Computed values

the gas-phase insertion TaBr5 + GeH2 → Ta(GeH2Br)Br4 / ωB97X-D3(BJ) / d(Ta-Br) for the reacting bond of reactant 1 2.46 Å / BO_Mayer(Ta–Br) of the reacting bond in reactant 1 1.15 / Hirshfeld charge of Ta in the first reactant 0.48 e
the reactant complex of the gas-phase protolysis Ta(OH)2Br3 + H2O → Ta(OH)3Br2 + HBr, singlet / ωB97X-D3(BJ) / scissile Ta–Br bond distance 2.53 Å / Mayer bond order for the tantalum–bromine bond that undergoes cleavage in the reaction 0.95 / scissile H–O bond distance 0.97 Å / Mayer bond order for the hydrogen–oxygen bond that undergoes cleavage in the reaction 0.94 / tantalum–oxygen distance for the bond that the reaction forms 2.31 Å / Mayer bond order of the Ta–O bond formed in the reaction 0.37
the transition state of the gas-phase protolysis TaBr2F3 + HF → TaBrF4 + HBr, singlet path / ωB97X-D3(BJ) / d(Ta–Br) of the breaking bond 2.74 Å / Mayer bond order of the breaking Ta–Br bond 0.51 / d(H–F) of the breaking bond 1.23 Å / Mayer bond order of the breaking H–F bond 0.36 / Ta-F distance (forming bond) 2.07 Å / Mayer bond order between the bond-forming Ta and F atoms 0.58